Crystal, Space group, System, Method, Computed direct band gap [eV]
Ba2ZrTiO6, P4/mmm, +3% uniaxial strain along [001], r2SCAN, 2.370
HfSn2SiO8, Cmm2, -0.75% uniaxial strain along [010], HSE06@PBE, 3.847